Computed values

formula & system & method & remark & result \\
\hline
a-SiO2 (4.1 OH/nm²) & reaction [C4H7O2]* + MoO2Cl2 → Cl* + [C4H7O2]MoO2Cl at a full inhibitor layer of butanoic acid (bound by nPrCOOH + OH* → C4H7O2* + H2O; 3.4 per nm²), slab cell with a surface area of 1.45 nm² & ωB97M-V//r2SCAN+rVV10 & not checked against measurements; one patch of a glass that a learned potential made; the slab has a lower form & transition-state energy relative to the separated reactants 1.04 eV; transition-state energy relative to the adsorbed state 1.89 eV; ΔEr for forming the adsorbed products from the non-interacting reactants -0.54 eV; reaction energy including product desorption, relative to the separated reactants 0.58 eV \\
clean W(110) & reaction SiH3(NSi2H6) → SiH2(NSi2H6)* + H* at a full inhibitor layer of (dimethylamino)trimethylsilane (bound by SiMe3(NMe2) → SiC5H14N* + ½ H2; 2.0 per nm²), less one molecule per cell,, slab cell with a surface area of 1.48 nm² & rev-vdW-DF2//r2SCAN+rVV10 & not checked against measurements & transition-state energy relative to the separated reactants -5.95 eV; transition-state energy relative to the adsorbed state 0.06 eV; change in transition-state energy on inhibition, inhibited minus uninhibited, most favourable site on each surface 0.04 eV; ΔEr for forming the adsorbed products from the non-interacting reactants -6.32 eV \\
bare Ru(0001) & reaction HfCp(NMe2)3 → Hf(C5H5)(NMe2)2* + NMe2* (HfCp(NMe2)3 = (cyclopentadienyl)tris(dimethylamido)hafnium) at a full inhibitor layer of pyridine (bound by pyridine → pyridine*; 2.5 per nm²), 1.57 nm² cell & rev-vdW-DF2//r2SCAN+rVV10 & not checked against measurements; the inhibitors move aside, over an unknown barrier & transition-state energy relative to the separated reactants 1.07 eV; transition-state energy relative to the adsorbed state 1.88 eV; change in transition-state energy on inhibition, inhibited minus uninhibited, most favourable site on each surface 2.84 eV; ΔEr for forming the adsorbed products from the non-interacting reactants 0.13 eV \\
NH2/NH-terminated amorphous Si3N4 (4.3 NH2/nm², 4.3 NH/nm²) & reaction N-H* + Ru(EtCp)2 → N-Ru(EtCp)* + EtCpH (Ru(EtCp)2 = bis(ethylcyclopentadienyl)ruthenium) at a full inhibitor layer of butanoic acid (bound by nPrCOOH + NH2* → C4H7O2* + NH3; 4.3 per nm²), slab cell with a surface area of 1.16 nm² & optB88-vdW//r2SCAN+rVV10 & not checked against measurements; from a constrained structure, not a true saddle; its edge-sharing tetrahedra may be unusually reactive; one patch of a glass that a learned potential made; the slab has a lower form & transition-state energy relative to the separated reactants 5.22 eV; transition-state energy relative to the adsorbed state 6.29 eV; change in transition-state energy on inhibition, inhibited minus uninhibited, most favourable site on each surface 3.92 eV \\